First-principles data

amorphous InGaZnO4 of low density (5.24 g/cm³), O atom (neighbours Ga at 1.81 Å (which has 3 O), Ga at 1.86 Å (4 O), Zn at 2.13 Å (4 O); 3.41 Å from the defect) at an O vacancy (charge +1; the missing O was bonded to 2 Ga and 1 Zn; nearest metals Ga at 1.8 Å, Ga at 1.8 Å, Zn at 2.1 Å, Zn at 2.9 Å and Zn at 3.6 Å) by LAK on r2SCAN geometries (remark: not checked against measurements; a learned potential made the glass; the structure isn't a minimum in HSE06; this form is never the stable one in HSE06) -> ¹⁷O Fermi contact term -35.8 MHz, principal ¹⁷O HFCC (smallest in magnitude) -23.5 MHz, intermediate-magnitude ¹⁷O A-tensor principal component -24.0 MHz, ¹⁷O HFC tensor principal value of greatest magnitude -59.8 MHz